DFT results

r²SCAN on HSE06 geometries gives interstitial O in monoclinic hafnium(IV) oxide (P21/c, no. 14) (charge +1, spin 1/2, about C1 symmetry, nucleus: Hf with 8 O at 2.08 to 2.28 Å, 2.17 Å from the atom with the most spin) a site spin magnetisation (Voronoi-cell integration) of -0.012 electrons.
r²SCAN on HSE06 geometries gives an O–vacancy defect pair (O_C–V_C) in 3C-carborundum (F-43m, no. 216) (3C polytype, charge +1, spin 1/2, about Cs symmetry, nucleus: C with 4 Si at 1.87 to 2.02 Å, 3.42 Å from the atom with the most spin, mean of 2 alike) a site spin magnetisation (Voronoi-cell integration) of 0.052 electrons.
r²SCAN on HSE06 geometries predicts that Ta on Si's site in diamond cubic Si (Fd-3m) (charge -1, spin 1, about Td symmetry, nucleus: Si with 4 Si at 2.36 Å, 6.67 Å from the atom with the most spin, mean of 12 alike) has a site spin magnetisation (Voronoi-cell integration) of 0.001 electrons.
DFT-HSE06 predicts that a C–Cu defect pair (C_Si–Cu_i) in quartz (silicon(IV) oxide) (P3221, no. 154) (charge 0, spin 1/2, about C2 symmetry, nucleus: Cu with 2 O at 1.78 Å and 1 C at 1.91 Å, part of the defect and with the most spin) has a site spin magnetisation (Voronoi-cell integration) of 0.636 electrons, a PAW-sphere s spin population of the atom of 0.005 electrons, a p contribution to the site's PAW-sphere spin magnetisation of 0.018 electrons and a d-orbital spin population in the atom's PAW sphere of 0.594 electrons.
PBEsol on HSE06 geometries gives Al on Si's site next to interstitial O in beta-Si3N4 (P63/m) (charge 0, spin 1/2, about C1 symmetry, nucleus: Si with 4 N at 1.72 to 1.74 Å, 3.07 Å from the atom with the most spin) a site spin magnetisation (Voronoi-cell integration) of 0.003 electrons.